crystal & space group & system & theory & remark & result \\
\hline
bare Cu(111) surface & - & reaction RuCp2 → C10H9Ru* + H* (by C-H scission; RuCp2 = bis(cyclopentadienyl)ruthenium) at a full inhibitor layer of ethanol (bound by EtOH → C2H5O* + ½ H2; 4.7 per nm²), 1.48 nm² of surface per supercell & r2SCAN+rVV10 & an unconfirmed saddle; the inhibitors move aside, over an unknown barrier & Bader net atomic charge of the reacting C at the saddle point -0.30 e; Bader net atomic charge of the reacting H at the saddle point -0.08 e \\
rutile-structured TiO2 with 2 lanthanum substituted for titanium and 1 missing oxygen atom per 8 formula units & - & lowest-energy configuration found, (110) film epitaxially strained to SnO2, space group P1, ideal rutile axes with a ≤ b, single domain at 0 K and constant strain & GGA-PBEsol & the same calculation in r2SCAN+rVV10 missed its lab check; the rutile cell is probably only metastable; the rutile cell is partly reconstructed; functionals disagree on how polar it is; for one orientation of the dopants; r2SCAN+rVV10 missed a lab check of how strain shifts anatase's soft mode; undoped rutile TiO2 comes out much too soft & field-induced polarization perpendicular to the film at 1 MV/cm, for the softer field polarity 1.26 μC cm⁻²; dielectric energy storage density under 1 MV/cm perpendicular to the film for the softer field sign 0.63 J/cm³ \\
Σ5 (310)[001] symmetric tilt grain boundary in bcc Mo & - & pulled along its normal at 0 K with the lateral lattice held, 52-site bicrystal 5.2 Å across at its narrowest with boundaries 13 Å apart, 450 eV cutoff, strain counted from the clean bicrystal's length & r2SCAN meta-GGA & - & distance between the Mo-Mo neighbours that the load stretches most (at the highest stress) 2.85 Å; radius of the largest void, to the nearest nucleus (at the highest stress) 2.2 Å; largest lateral slip between neighbouring atoms (at the highest stress) 0.1 Å \\
gas-phase reaction Si(CH3)4 + HCl → SiCl(CH3)3 + CH4 & - & - & r2SCAN-D4//ωB97X-D3(BJ) & - & ΔH_rxn at 298 K -117.5 kJ mol⁻¹ \\
heazlewoodite (Ni3S2) & - & crystal structure from r2SCAN & LAK + Boltzmann transport with a constant relaxation time & the same calculation in r2SCAN missed its lab check on Hall coefficients for a constant mean free path & low-field Hall coefficient R0 for H ∥ a at T = 295 K -0.754 ×10⁻¹⁰ m³/C; ordinary Hall resistivity per unit field ρH/B at 295 K for weak B along c (negative for electron-like conduction) -1.08 ×10⁻¹⁰ m³/C; direction-averaged ordinary low-field Hall coefficient RH at 295 K (negative for electrons) -0.862 ×10⁻¹⁰ m³/C \\
rocksalt CTi & Fm-3m & H_i, at the energy minimum of the migration path & r2SCAN meta-GGA & not checked against measurements & minimum principal component of the elastic dipole tensor (positive = expansive) 2.1 eV; P2, elastic dipole tensor eigenvalue with P1 ≤ P2 ≤ P3 (positive for expansion) 5.4 eV; maximum eigenvalue of the elastic dipole tensor Pij (positive = expansive) 5.4 eV \\
amorphous form of InGaZnO4 & - & O atom (bonded to 1 In, 1 Ga and 2 Zn; 3.18 Å from the defect) at an O vacancy (charge +2; the missing O was bonded to 1 Ga and 2 Zn; nearest metals Zn at 2.0 Å, Zn at 2.0 Å, Ga at 2.6 Å, Ga at 2.9 Å and In at 3.7 Å) & LAK on r2SCAN geometries & such values missed their lab check; a learned potential made the glass; includes a lasting rearrangement of the glass & NQCC C_Q for ¹⁷O -3.04 MHz \\
cubic AlRu & Pm-3m & vacancy-assisted Co migration, Al-site substitutional–vacancy pair, vacancy also on the Al site & optB86b-vdW on r2SCAN geometries & the same calculation in r2SCAN missed its lab check; an upper bound; the vacancy wasn't relaxed in its final electronic state & activation energy of diffusion at a fixed vacancy concentration 2.95 eV \\
wurtzite ZnO & P63mc & Mg on Zn's site next to a vacancy of Zn, charge 0, spin 1, about C1 symmetry, nucleus: Zn with 4 O at 1.94 to 2.01 Å, 5.31 Å from the atom with the most spin & DD-PBE0 on HSE06 geometries & the isotropic part lacks core polarization & isotropic hyperfine coupling constant of ⁶⁷Zn -8.88 MHz; axial hyperfine parameter b(⁶⁷Zn) (where A∥ = a + 2b) -0.84 MHz \\
bare Si(100), with buckled dimers (p(2×2)) & - & N atom (bonded to N, and to Si of the surface) of intact adsorbed N2O, coverage 0.85 per nm² & PBEsol ΔSCF on r2SCAN+rVV10 geometries & not checked against measurements; at best metastable, as a reacted form is lower; less sure, as electrons probably drifted into a level that the hole pulls down & ΔEB(N 1s) relative to N-bound N in N2O gas -5.92 eV \\
wurtzite-type Ga0.75Sc0.25N with boron substituted on 12.5% of the cation sites & - & zero external stress, random alloy modelled by one Ga30Sc12B6N48 SQS & r2SCAN+rVV10 & not checked against measurements & ε⊥^S (static, E ⊥ c) 12.06; static dielectric constant along c at fixed strain 14.31 \\
O⁻ formation from gas-phase MnO2Cl⁻ by neutral loss of MnOCl & - & - & ωB97M-V//ωB97X-D3(BJ) & not checked against measurements; unsure, as CCSD(T) disagrees; the double hybrid and the other functionals disagree; a ground state's spin is unsure; spin-contaminated & fragmentation energy at 0 K 5.26 eV \\
pristine Ru(0001) & - & C atom (bonded to 3 H and C) of intact adsorbed Si(nPr)Cl3, surface coverage 0.99 nm⁻² & r2SCAN ΔSCF on r2SCAN+rVV10 geometries & not checked against measurements; at best metastable, as a reacted form is lower & core-level C 1s binding-energy shift (relative to C bonded to 3 H and C in gaseous Si(nPr)Cl3, after adding the adsorbate-free surface's work function) -1.19 eV; initial-state part of the C 1s shift (relative to C bonded to 3 H and C in gaseous Si(nPr)Cl3, after adding the adsorbate-free surface's work function) 0.79 eV; final-state (screening) part of the C 1s shift (relative to C bonded to 3 H and C in gaseous Si(nPr)Cl3, after adding the adsorbate-free surface's work function) -1.98 eV \\
amorphous In-Ga-Zn oxide (In:Ga:Zn = 1:3:2) & - & H atom (neighbours Ga at 1.55 Å (which has 3 O); nearest O at 2.58 and 2.84 Å) at an O vacancy holding one H (charge 0; as H on metal; the missing O was bonded to 3 Ga; nearest metals Ga at 1.7 Å, Ga at 2.0 Å, Ga at 2.1 Å, Ga at 3.4 Å and Ga at 3.6 Å) & HSE06 on r2SCAN geometries & not checked against measurements; a learned potential made the glass; this form is never the stable one in HSE06 & isotropic ¹H HFCC 59.8 MHz; ¹H hyperfine coupling tensor principal component (smallest in magnitude) 52.5 MHz; intermediate-magnitude principal value of the ¹H hyperfine tensor 53.0 MHz; largest-magnitude principal value of the ¹H hyperfine tensor 73.7 MHz \\
P42/nmc-phase HfO2 with 3.12% Ca cation substitution, charge-compensated by vacancies on 1.56% of O sites, plus uncompensated vacancies on another 1.56% of O sites & - & zero external stress, random alloy modelled by one Hf31CaO62 SQS & HSE06 on r2SCAN+rVV10 geometries & not checked against measurements; the tetragonal cell is distorted, and is tetragonal only on average & E_HOMO − E_HOMO(polar Pca2_1 phase), anion-aligned 0.60 eV; ΔEC relative to the polar Pca21 phase (aligned at the anions) 0.46 eV \\
H/Ni(100) with 4.2 H atoms nm⁻² adsorbed on the originally clean surface & - & periodic surface cell, 0.96 nm² in area & r2SCAN+rVV10 & a rebuilt layer, which a real surface needn't reach & no. of broken back bonds (whole cell) 8 \\
amorphous SiO2 with 4.1 OH per 100 Å² of surface & - & inhibitor layer of aniline (bound by aniline + OH* → C6H6N* + H2O), 1.45 nm² of surface per supercell & HSE06-D3(BJ)//r2SCAN+rVV10 & r2SCAN+rVV10 missed its lab check on layers' densities and losses; one patch of a glass that a learned potential made; the slab has a lower form; this layer may not form & reaction energy per newly adsorbed molecule as the surface density rises from 0 to 0.7 molecules/nm² -0.05 eV; reaction energy per newly adsorbed molecule as the surface density rises from 0.7 to 1.4 molecules/nm² -0.03 eV; reaction energy per newly adsorbed molecule as the surface density rises from 1.4 to 2.1 molecules/nm² -0.01 eV; reaction energy per newly adsorbed molecule as the surface density rises from 2.1 to 2.8 molecules/nm² 0.14 eV \\
HfF4(100) & - & reaction Hf(acac)* + 3 F* → Hf vacancy + HfF3(acac)(g) at a top Hf atom (originally bonded to 6 F), 1.52 nm² cell & r2SCAN+rVV10 & not checked against measurements & desorption energy (E_des) of the etch product 4.60 eV \\
amorphous In-Ga-Zn-O (In:Ga:Zn = 3:1:2) & - & O atom (bonded to 4 Zn at 1.94 to 1.99 Å), no defects, quench #3 & HSE06 on r2SCAN geometries & such values missed their lab check; a learned potential made the glass; the sign means little, as η is near 1 & NQCC C_Q for ¹⁷O 0.75 MHz \\
Al (Si site) at the Si-term. CoSi2(111)/Si-term. 3C-SiC(111) coincidence interface & - & substitutional solute on the Si sublattice at 1.0 Å from the interfacial plane, 1.10 nm² per solute, 9:13 supercell matching, rotation 13.9°, in-plane strain in SiC of 1.5% and 1.5% & r2SCAN meta-GGA & not checked against measurements; an idealized interface, with no sites tried inside the SiC & E_seg relative to a substitutional site in bulk CoSi2 (negative if bound) 0.36 eV \\
(100) surface of cubic (fluorite, Fm-3m) CeO2 & - & with water at a chemical potential of -1.0 eV from a free molecule's energy at 0 K, lowest termination found & r2SCAN+rVV10 & this method missed its lab check & surface energy 1.09 J/m² \\
alpha-Al2O3 & R-3c & Mg on Al's site next to a vacancy of Al, charge -1, spin 1/2, about C1 symmetry, nucleus: O with 4 Al at 1.85 to 2.08 Å, 2.28 Å from the atom with the most spin & PBEsol on HSE06 geometries & the ground state is unsure & ¹⁷O isotropic hyperfine coupling constant -24.7 MHz; anisotropic ¹⁷O hyperfine coupling constant b (A∥ = a + 2b) -24.3 MHz; quadrupolar coupling constant χ of oxygen-17 3.26 MHz; Voronoi atomic spin population ρ 0.149 electrons \\
an antiparallel bilayer of HfSe2 in AbC AcB stacking & - & at -4% biaxial strain, sites lettered from the bottom, anions in capitals & rev-vdW-DF2 & not checked against measurements; rough, as the gap is nearly or fully closed & Δφ (electrostatic potential in vacuum, above minus below) 15.5 mV; ω_shear (rigid layers) 11.3 cm⁻¹; interlayer breathing mode frequency in the rigid-layer approximation 27.8 cm⁻¹; V_top − V_bottom (mean electrostatic potential at each layer's atoms) -2.3 mV \\
zincblende BP & F-43m & Mg_i, in the q = +2 charge state & r2SCAN meta-GGA & - & distance between Mg and its 4 nearest B neighbours 2.09 Å; stretching force constant between magnesium and each of its 4 nearest boron atoms 8.7 eV/Å²; distance between Mg and its 6 nearest P neighbours 2.39 Å; stretching force constant between magnesium and each of its 6 nearest phosphorus atoms 6.8 eV/Å² \\
cubic C & Fd-3m & diffusion of interstitial He, path: the lowest for long-range travel, charge 0 & GGA-PBEsol & - & migration energy 2.24 eV \\
SiMe3Cl adsorbed on hydroxylated bixbyite In2O3(111), with 3.4 bridging OH per nm² & - & coverage 0.56 per nm², reacted: split into SiC3H9 (on O) and Cl (on In), 1 Si-Cl bond opened & RPBE-D3//r2SCAN+rVV10 & not checked against measurements; other products may be lower & energy change on reactive adsorption of the gas-phase molecule (negative if exothermic) -1.39 eV \\
amorphous Ta2O5 network & - & reaction Ta-O + H2 → Ta-H + H-O of one molecule with one Ta-O bond, for one representative 2.05 Å Ta–O bond, attacked Ta coordinated by 6 O, leaving O by 3 Ta, at 108° and 124° to the breaking bond & PBE0-D3(BJ) on r2SCAN+rVV10 geometries & a learned potential made the glass; reducing the cations instead may be far more favourable; the attacked bond doesn't fully break; a higher saddle may lie on the way & computed transition-state band gap at Γ 5.08 eV \\
gas-phase reaction VF4 + H2O → VF3(OH) + HF & - & - & ωB97M-V//PBE0-D3(BJ) & not checked against measurements; the saddle lies below the separated products; the barrier from the reactants' complex may be much higher & apparent enthalpy barrier of the single step at 298 K, relative to infinitely separated reactants 20.8 kJ mol⁻¹; Gibbs free energy of activation at 298 K and 1 bar (one step, relative to separated reactants) 66 kJ mol⁻¹; Gibbs free energy of activation at 500 K and 1 bar (one step, relative to separated reactants) 96 kJ mol⁻¹; Gibbs free energy of activation at 700 K and 1 bar (one step, relative to separated reactants) 126 kJ mol⁻¹ \\
shorted MIM capacitor with a wurtzite AlN(0001) dielectric and Pt(111) electrodes & - & 6 cation layers thick, fcc Pt strained to match the film, abrupt interfaces, single domain & RPBE on r2SCAN+rVV10 geometries & the same calculation in HSE06 missed its lab check; the film is so thin that its interfaces distort its middle; an electrode reconstructed & EC − EF at the interface that the polarisation points away from 3.05 eV; electron injection barrier at the electrode to which the polarization points 3.06 eV; depth of the valence-band maximum below the electrode Fermi level (P away from the interface) 1.29 eV; hole Schottky barrier height with polarization pointing toward the interface 1.27 eV \\
CH3Cl* dissociation to CH3* and Cl* on the Mo/N termination of β-Mo2N(001) & - & - & rev-vdW-DF2 & - & C–Cl distance in the transition state, breaking bond 2.44 Å; ν_imag of the transition state (magnitude, slab frozen) 252 cm⁻¹; transition-state net Bader charge of the adsorbate -0.46 e; ZPE difference between transition state and initial state -0.12 eV \\
Pca2_1 Hf0.5Zr0.5O2 (101) slab in vacuum (8 cation layers) & - & in-plane cell relaxed, areas from the as-cut cell, no adsorbates, polar axis along [001], Hf and Zr on alternating planes, faces identified by the as-cut polarization & r2SCAN+rVV10 & not checked against measurements; the film left that phase as it relaxed, and what it became depends on the search & mean nearest-neighbor cation–anion distance in cation layer 7 from the polarization's positive face 2.130 Å; mean nearest-neighbor cation–anion distance in cation layer 8 from the polarization's positive face 2.069 Å \\
BPSG oxide with atomic ratios B/Si = 3/14 and P/Si = 2/14 (simulation cell Si28B6P4O75) & - & one He atom, at one cell's bottleneck, in a ring of 5 Si, 1 B, 1 P and 7 O atoms, centred 2.23 Å from the nearest atom of the undisturbed glass, closest contact He to B 2.41 Å & r2SCAN+rVV10 & the glass is a bond-switching model & jump length across the barrier 6.3 Å; max. net displacement of a matrix atom in the diffusion jump 0.1 Å; Em of that single hop from its higher-energy site (coarser settings) 0.18 eV; ETS − E(deeper site) for that single hop at coarser settings 0.18 eV \\